compound & symmetry & system & theory & remark & ∫(ρ↑ − ρ↓) dV over the atom's Voronoi cell [electrons] \\
\hline
monoclinic ZrO$_{2}$ & No. 14 & Mg–Ta defect pair ($\mathrm{Mg_{Zr}}$–$\mathrm{Ta_{Zr}}$), charge 0, spin 1/2, about C1 symmetry, nucleus: Ta with 7 O at 1.87 to 2.29 Å, part of the defect, 4.26 Å from the atom with the most spin & PBEsol on HSE06 geometries & this charge is never the stable one & -0.001 \\
Si & - & Ga–Mn defect pair ($\mathrm{Ga_{Si}}$–$\mathrm{Mn_{i}}$), charge 0, spin 2, about Cs symmetry, nucleus: Si with 4 Si at 2.34 to 2.43 Å and 1 Mn at 2.45 Å, 2.45 Å from the atom with the most spin & DD-PBE0 on HSE06 geometries & - & 0.046 \\
4H-SiC & No. 186 & interstitial Ir, 4H polytype, charge +2, spin 1/2, about Cs symmetry, nucleus: Si with 4 C at 1.87 to 1.88 Å, 3.76 Å from the atom with the most spin & r2SCAN on HSE06 geometries & this charge is never the stable one; sensitive to the k-mesh & 0.022 \\
monoclinic HfO2 & P21/c & Al on Hf's site next to Ti on Hf's site, charge 0, spin 1/2, about C1 symmetry, nucleus: Hf with 7 O at 2.04 to 2.26 Å, 3.65 Å from the atom with the most spin & r2SCAN on HSE06 geometries & a lower, rearranged state exists & -0.001 \\